Computed values

SG4 gives ordered Hf0.8Zr0.2C [I4/m] (remark: doubtful: it includes the strain energy of another functional's geometry) an E_f of -1.0 eV per atom.
EAM (force field) predicts that Cu5Ni2Co [R3m] has an atomic volume of 11 Å³ per atom.
DFT-r2SCAN predicts that a neutral Cu interstitial in NaSr3RuO6 [R-3c] (44-atom cell) (remark: not the ground state) has a maximum host-atom displacement of 1.204 Å.
DFT-PBEsol gives Ag6SbAsO8 [P23] (remark: doubtful: the cell and its end members may not have kept one structure) an energy relative to the composition-weighted average of Ag3AsO4 and Ag3SbO4 in their P-43n forms of 4.899 meV atom⁻¹.
DFT-HSE06 gives CoTa2Si2 [Immm] a B0 of 245 GPa.
rev-vdW-DF2 predicts that the point defect V_Nb[0] in Cu4PdNb [F-43m] (24-site supercell) has a density of states within about 0.4 eV of the Fermi energy of 0.465 states/eV per atom.
DFT-r2SCAN predicts that the (100) face of Y3PSb2 [I4/mmm] (d_slab = 6.3 Å) has a theoretical band gap of 0.0 eV.
r²SCAN+SOC gives the point defect Pt_Nb[0] in SnPt6Nb [P4/mmm] (32-site supercell) a density of states within about 0.4 eV of the Fermi energy of 0.504 states/eV per atom.
DFT-PBEsol predicts that the (0001) surface of Cu2Ni3Ge2 [R-3m] (12.3 Å film) has a surface energy per unit area of 1.3 J/m2.
DFT-HSE06 predicts that the (11-20) face of ZrLaSbO6 [P312] (d_slab = 10.8 Å) has an electron affinity (EA) of 3.2 eV.
MACE-MPA-0 (machine-learned potential) gives a neutral Si vacancy in Mo2CSi [P-6m2] (36-atom cell, from the pure elements) (remark: doubtful: it relaxed to a cell whose proportions differ from the given one's by over 8%) a ΔEf of 1.9 eV.
DFT-PBEsol gives the point defect In_Cd in ZrCdTlF7 [Cmcm] (1 of 4 replaced) a total spin magnetic moment of the cell of 1 Bohr magnetons and a largest local spin magnetic moment μ_spin of 0.296 Bohr magnetons.
HISS predicts that the point defect V_Ni[0] in In2AgNi3 [P-6m2] (36-site supercell) has a density of states within about 0.4 eV of the Fermi energy of 0.389 states/eV per atom.
DFT-r2SCAN predicts that the point defect V_Ga[0] in ordered In0.25Ga0.25Al0.5N [Amm2] (32-site supercell) has a mean outward relaxation of the nearest neighbours around the defect of 0.281 Å and a maximum host-atom displacement of 0.296 Å.
DFT-PBEsol gives Al2NiPd6 [Fmmm] (remark: without LO-TO splitting) a highest phonon wavenumber at q = 0 (without LO–TO splitting) of 325 1/cm.
TPSSh predicts that WN2 [Fd-3m] has a theoretical width of the largest electronic gap close to EF of 1.245 eV and a theoretical E_LUMO − E_HOMO of 1.245 eV.
BEEF-vdW predicts that the (11-20) face of Mg5CaP4 [P-3m1] (d_slab = 6.3 Å) has a surface energy per unit area of 1.0 J/m2.
optPBE-vdW gives the point defect V_Sn[0] (site 3 of 4) in ordered Si0.5Ge0.1Sn0.4 [Imm2] (30-atom supercell, referenced to the pure elements) (remark: doubtful: it includes the strain energy of another functional's geometry) a ΔEf of 2.4 eV.
DFT-HSE06 gives the point defect Ga_Pt in Pt2Nb [Immm] (1 of 18 replaced) a ΔE_sub of 0.3 eV.
DFT-PBEsol predicts that the point defect Cd_Ga (site 4 of 4) in ordered In0.125Ga0.5Al0.375Sb [R3m] (1 of 16 replaced) has a ΔE_sub of 0.6 eV.
HISS predicts that a (001) slab of SnSr2 (around 10 angstroms thick, outermost strontium swapped out for barium) has an E_vac − E_VBM of 2.3 eV.
DFT-PBEsol gives P substituting for C in SrMo2Si2C [P4/mmm] (1 in 4) a ΔE_sub of 0.1 eV.
r²SCAN+SOC gives a neutral In vacancy in ZrAuIn [P63/mmc] (36-atom cell) a density of states within about 0.4 eV of the Fermi energy of 0.421 states/eV per atom.
DFT-r2SCAN gives Fe4ZnGa [C2/m] a lattice parameter a of 8.693 Å, a length of lattice vector b of 4.088 Å, a c-axis length of 5.044 Å, a volumetric mass density of 8.149 g/cm³, an average nearest-neighbor distance of 2.480 Å and a conventional unit-cell parameter β of 125.4 deg.